Calculations on NiZn₃Zr₄ (space group No. 123) with LDA (remark: doubtful: it includes the strain energy of another functional's geometry) yield a formation energy of -0.29 eV per atom.